mono-H-terminated Si(100)-(2×1) (one H bonded to each dimer atom), etch step (*Si)2(*SiH)SiH + HF(g) + H2O(g) → (*Si)2(*SiH)SiF + H2(g) + H2O(g) (HF replacing H, with H2O as the proton's relay), 1.18 nm² cell
functional: r2SCAN+rVV10
ZPVE correction to the activation barrier from the adsorbed state: -0.08 eV
zero-point correction to the apparent activation barrier, measured from the separated reactants: 0.10 eV
ZPVE correction to the pre-reaction co-adsorption energy of both molecules: 0.17 eV
ZPVE correction to ΔE_rxn (separated products relative to separated reactants): -0.12 eV

the gas-phase dissociative electron attachment e⁻ + SF4Br → SF3Br⁻ + F
functional: ωB97M-V//ωB97X-D3(BJ)
remark: not checked against measurements; a species has a lower, rearranged form; the neutral has a lower form
0 K thermochemical threshold energy: -1.03 eV

amorphous HfO2 with 6.7 OH per 100 Å² of surface, reaction O-H* + HfCpCl3 → O-Hf(C5H5)Cl2* + HCl (HfCpCl3 = trichloro(cyclopentadienyl)hafnium) at a full inhibitor layer of bis(dimethylamino)dimethylsilane (bound by SiMe2(NMe2)2 + H* → SiC4H12N* + C2H7N; 1.7 per nm²), 1.19 nm² cell
functional: optB88-vdW//r2SCAN+rVV10
remark: not checked against measurements; one patch of a glass that a learned potential made
net reaction energy with reactants and products at infinite separation: 0.67 eV

silver at the coincidence-lattice interface of copper (111) with the tantalum-terminated (0001) face of WC-type TaN, most stable interstitial site, one solute atom per 0.66 nm², matched at 4:3 surface cells, rotated by 30°, TaN strained by -0.6% and -0.6%
functional: r²SCAN
remark: not checked against measurements; an idealized interface, with no sites tried inside the TaN
segregation energy from substitutional solution in bulk copper (negative when the solute is bound): 1.36 eV

α-cristobalite SiO2(101) with 4.9 single silanols per nm², C atom (in C6H19N3Sb; bonded to 3 H and N; C-N 1.48 Å; one of 2 alike) of reacted Sb(NMe2)3 (turned into C6H19N3Sb (with H from the slab, on O)), coverage 0.61 per nm²
functional: r2SCAN ΔSCF on r2SCAN+rVV10 geometries
remark: not checked against measurements; other products may be lower; less sure, as electrons probably drifted into a level that the hole pulls down
core-level C 1s binding-energy shift (relative to C bonded to 3 H and N in gaseous Sb(NMe2)3): 0.75 eV
final-state (screening) part of the C 1s shift (relative to C bonded to 3 H and N in gaseous Sb(NMe2)3): -0.57 eV

SiBr3Cl/Mo3Si(110) (Si-terminated)
functional: detailed balance with unit sticking on optB88-vdW//rev-vdW-DF2
remark: the same calculation in rev-vdW-DF2 missed its lab check on binding energies
common logarithm of the desorption rate coefficient k_des in s⁻¹ at 200 °C: 10.0
common logarithm of the desorption rate coefficient k_des in s⁻¹ at 300 °C: 11.1
common logarithm of the desorption rate coefficient k_des in s⁻¹ at 400 °C: 11.9

gas-phase reaction GeMe3(CH2Ph) → GeMe3 + CH2Ph
functional: a collision-limit estimate on r2SCAN-D4//PBE0-D3(BJ)
remark: not checked against measurements
upper limit of log10 k∞ (k∞ in s⁻¹) at 200 °C: -9.1
upper limit of log10 k∞ (k∞ in s⁻¹) at 300 °C: -4.0
upper limit of log10 k∞ (k∞ in s⁻¹) at 400 °C: -0.5

hydroxylated monoclinic ZrO2(-111) with 4.5 bridging OH nm⁻², inhibitor layer of butanal (bound by butanal + H* → C4H9O*), 1.33 nm² cell, 0.8 molecules per nm²
functional: r2SCAN+rVV10
slab E_HOMO (vacuum level = 0): -6.25 eV
LUMO energy of the slab relative to the vacuum level: -1.98 eV